Compound	Symmetry	Method	Energy of mixing from Ga3P2Sb and In3P2Sb in the Cm structure [meV/atom]
In5GaP4Sb2	No. 8	r²SCAN	7.755